First-principles data

A Mn<sub>i</sub> center in zinc-blende AsGa (F-43m) (charge +2, 5 unpaired electrons, no free-carrier scattering, 1e20 defects/cm³) was studied in HSE06 (partly with r2SCAN force constants) + T-matrix and Boltzmann transport (remark: the same calculation in r2SCAN missed its lab check on dopants that give free carriers; the defect's scattering is probably a little low; leaves out scattering by the defect's spin or reorientation), where its drop in κ<sub>lat</sub> at T = 300 K equals 31 % and its 1/κ<sub>defective</sub> − 1/κ<sub>pristine</sub> at 300 K equals 9.9 m K/kW.
Within PBEsol (partly with r2SCAN force constants) + T-matrix and Boltzmann transport, interstitial Si in AlSb (F-43m) (charge +2, no free-carrier scattering, 1e20 defects/cm³) (remark: the same calculation in r2SCAN missed its lab check on dopants that give free carriers; the defect's scattering is probably a little low) is found to have a drop in κ<sub>lat</sub> at T = 300 K of 42 % and a 1/κ<sub>defective</sub> − 1/κ<sub>pristine</sub> at 300 K of 18 m K/kW.
Within r2SCAN + T-matrix and Boltzmann transport, a P<sub>O</sub> center in monoclinic HfO<sub>2</sub> (threefold O site, charge +1, P relaxed off the site, like an interstitial beside a vacancy, no free-carrier scattering, 1e20 defects/cm³, averaged over directions) (remark: this method missed its lab check on dopants that give free carriers; the defect's scattering is probably a little low; the host's anharmonic force constants fit less well than usual) is found to have a drop in κ<sub>lat</sub> at T = 300 K of 23 % and a 1/κ<sub>defective</sub> − 1/κ<sub>pristine</sub> at 300 K of 22 m K/kW.
A Ba<sub>Ga</sub> center in beta-Ga<sub>2</sub>O<sub>3</sub> (tetrahedral Ga site, charge -1, no free-carrier scattering, 1e20 defects/cm³, averaged over directions) was studied in HSE06 (partly with r2SCAN force constants) + T-matrix and Boltzmann transport (remark: the same calculation in r2SCAN missed its lab check on dopants that give free carriers; the defect's scattering is probably a little low; probably a little high, from the phonon mesh), where its drop in κ<sub>lat</sub> at T = 300 K equals 40 % and its 1/κ<sub>defective</sub> − 1/κ<sub>pristine</sub> at 300 K equals 41 m K/kW.
Within r2SCAN + T-matrix and Boltzmann transport, a Ru<sub>i</sub> center in diamond cubic Si (Fd-3m) (neutral, 2 unpaired electrons, 1e20 defects/cm³) (remark: this method missed its lab check; leaves out scattering by the defect's spin or reorientation) is found to have a drop in κ<sub>lat</sub> at T = 300 K of 59 % and a 1/κ<sub>defective</sub> − 1/κ<sub>pristine</sub> at 300 K of 8.6 m K/kW.
A Nb<sub>Ga</sub> center in hexagonal GaN (charge +1, 1 unpaired electron, no free-carrier scattering, 1e20 defects/cm³, averaged over directions) was studied in PBEsol (partly with r2SCAN force constants) + T-matrix and Boltzmann transport (remark: the same calculation in r2SCAN missed its lab check on dopants that give free carriers; the defect's scattering is probably a little low; leaves out scattering by the defect's spin or reorientation; from a small supercell, whose images affect the defect strongly; sensitive to a small gap between the defect's levels), where its drop in κ<sub>lat</sub> at T = 300 K equals 54 % and its 1/κ<sub>defective</sub> − 1/κ<sub>pristine</sub> at 300 K equals 5.2 m K/kW.
A Co<sub>In</sub> center in bixbyite In<sub>2</sub>O<sub>3</sub> (S6-symmetric In site, charge +1, 1 unpaired electron, no free-carrier scattering, 1e20 defects/cm³) was studied in HSE06 (partly with r2SCAN force constants) + T-matrix and Boltzmann transport (remark: the same calculation in r2SCAN missed its lab check on dopants that give free carriers; the defect's scattering is probably a little low; leaves out scattering by the defect's spin or reorientation; the change in the bonds probably reaches beyond the atoms calculated), where its drop in κ<sub>lat</sub> at T = 300 K equals 6.0 % and its 1/κ<sub>defective</sub> − 1/κ<sub>pristine</sub> at 300 K equals 5.0 m K/kW.
A H<sub>P</sub> center in zinc-blende BP (F-43m) (charge -1, 1 unpaired electron, H relaxed off the site, no free-carrier scattering, 1e20 defects/cm³) was studied in PBEsol (partly with r2SCAN force constants) + T-matrix and Boltzmann transport (remark: the same calculation in r2SCAN missed its lab check on dopants that give free carriers; leaves out scattering by the defect's spin or reorientation; from a small supercell, whose images affect the defect strongly), where its drop in κ<sub>lat</sub> at T = 300 K equals 76 % and its 1/κ<sub>defective</sub> − 1/κ<sub>pristine</sub> at 300 K equals 6.2 m K/kW.
A Pd<sub>C</sub> center in 4H-CSi (4H polytype, hexagonal (h) C site, neutral, 1e20 defects/cm³, averaged over directions) was studied in PBEsol (partly with r2SCAN force constants) + T-matrix and Boltzmann transport (remark: the same calculation in r2SCAN missed its lab check; from a small supercell, whose images affect the defect strongly), where its drop in κ<sub>lat</sub> at T = 300 K equals 71 % and its 1/κ<sub>defective</sub> − 1/κ<sub>pristine</sub> at 300 K equals 5.7 m K/kW.
Cr on Sn's site in rutile SnO2 (P42/mnm) (neutral, 2 unpaired electrons, 1e20 defects/cm³, averaged over directions) was studied in PBEsol (partly with r2SCAN force constants) + T-matrix and Boltzmann transport (remark: the same calculation in r2SCAN missed its lab check; leaves out scattering by the defect's spin or reorientation; sensitive to a small gap between the defect's levels), where its drop in κ<sub>lat</sub> at T = 300 K equals 17 % and its 1/κ<sub>defective</sub> − 1/κ<sub>pristine</sub> at 300 K equals 5.2 m K/kW.
Within PBEsol (partly with r2SCAN force constants) + T-matrix and Boltzmann transport, interstitial Fe in wurtzite AlN (P63mc) (charge +3, 1 unpaired electron, no free-carrier scattering, 1e20 defects/cm³, averaged over directions) (remark: the same calculation in r2SCAN missed its lab check on dopants that give free carriers; the defect's scattering is probably a little low; leaves out scattering by the defect's spin or reorientation) is found to have a drop in κ<sub>lat</sub> at T = 300 K of 56 % and a 1/κ<sub>defective</sub> − 1/κ<sub>pristine</sub> at 300 K of 4.1 m K/kW.
A vanadium dopant on an In site in wurtzite InN (charge +2, no free-carrier scattering, 1e20 defects/cm³, averaged over directions) was studied in HSE06 (partly with r2SCAN force constants) + T-matrix and Boltzmann transport (remark: the same calculation in r2SCAN missed its lab check on dopants that give free carriers; the defect's scattering is probably a little low; the change in the bonds probably reaches beyond the atoms calculated; from a small supercell, whose images affect the defect strongly), where its drop in κ<sub>lat</sub> at T = 300 K equals 52 % and its 1/κ<sub>defective</sub> − 1/κ<sub>pristine</sub> at 300 K equals 8.1 m K/kW.